With anisotropic Eliashberg theory in r2SCAN, we obtain for Sm3Rh3Al in Cmcm a Tc (anisotropic Eliashberg, r2SCAN) of 0.2 K. Calculations on ZnAl2GeN4 in I-42m with r2SCAN+rVV10, quasi-harmonic to first order yield a linear thermal expansivity α averaged from 300 K to 1000 K using the r2SCAN meta-GGA of 5.2 10⁻⁶/K, a r2SCAN thermal pressure coefficient at 300 K of 2.08 MPa/K, a thermodynamic Gruneisen parameter γth at T = 300 K from the r2SCAN meta-GGA of 0.83, a mean linear thermal expansion coefficient at 300 K from r2SCAN of 3.5 10⁻⁶/K, an αa (300 K, r2SCAN) of 3.7 10⁻⁶/K and a r2SCAN b-axis CTE at 300 K of 3.7 10⁻⁶/K. With vdW-DF-cx, we obtain for Nb3Se2 in I4/mmm a ρ_calc of 7.61 g/cm^3, an energy relative to competing phases of 33 meV/atom and a D(EF) of 0.40 per eV per atom. With r2SCAN+rVV10, we obtain for LiRh2Sb in Fm-3m a second-largest principal plasma energy ħω_p as a fraction of the largest of 1, a total solar absorptance of a smooth, flat surface of 48 %, a visible light transmittance of a film 10 nm thick of 26 %, a negative of the ratio of the real to the imaginary part of the permittivity at 633 nm of 0.00, a R(633 nm) of 47 % and a polarization contrast in reflectance at 633 nm of 0 points.